compound  symmetry  method  remark  energy of mixing from InGa3NAs3 and InAl3NAs3 in the Pmm2 structure [meV/atom]
Ga5AlIn2N2As6  Cm  PBE+D3(BJ)  doubtful: it includes the strain energy of another functional's geometry  -7.505